We ran GW (G0W0@HSE06) on La2In2O4I3Br in I4mm and found that its computed minimum direct energy gap is 2.068 eV.